1. amorphous InGaZnO4 (cooled at 3 K/ps), O atom (bonded to 1 In, 1 Ga and 2 Zn; 3.38 Å from the defect) at interstitial H (charge -1; as a hydroxyl; nearest metals Ga at 2.4 Å, In at 2.6 Å, Ga at 2.7 Å, Ga at 2.9 Å and Zn at 3.1 Å): r2SCAN meta-GGA (remark: such values missed their lab check; a learned potential made the glass; metals trap two of the electrons, and in HSE06 such forms are almost never as stable as charge +1) quadrupole coupling C_Q of ¹⁷O 1.54 MHz, field-gradient asymmetry η 0.18